HfO₂ (No. 31), +1.12% shear, axes [100] and [010] | HSE (remark: doubtful) | hole mass (harmonic mean over directions): 2.917 m_e
FeCoPd₆ (No. 123), under 10 GPa pressure | MS-PBEl | density of states within about 0.2 eV of the Fermi level: 0.744 states/eV per atom | spin polarisation near the Fermi level: -29.60 % | largest spin moment on one atom: 3.361 μB